Computed values

Task: estimate the PBEsol+D3(BJ) result for Na4SiGeSO5 (space group Cm, monoclinic) (remark: doubtful: it includes the strain energy of another functional's geometry).
Answer: excess enthalpy over a mechanical mixture of Cm Na4SiGeO6 and Cm Na4SiGeS6 67.95 meV per atom